DFT results

When an O atom (of a hydroxyl; neighbours Ga at 1.93 Å (which has 4 O), In at 2.22 Å (5 O); H at 0.974 Å; 0.97 Å from the defect) at interstitial H (charge -1; as a hydroxyl; nearest metals In at 2.6 Å, Ga at 2.6 Å, Ga at 3.1 Å, In at 3.3 Å and Ga at 3.4 Å) in amorphous InGaZnO4 of low density (5.53 g/cm³) is calculated with DFT-r2SCAN (remark: not checked against measurements; a learned potential made the glass; metals trap two of the electrons, and in HSE06 such forms are almost never as stable as charge +1; without the cell's charged background, about 0.2 eV higher per unit of positive charge; with the core hole its sign may differ), the initial-state ΔBE(O 1s) vs. the O mean in the defect-free film is 1.36 eV and the initial-state O 1s core-level shift (CLS) from the same atom's binding energy in the pristine structure is 1.18 eV.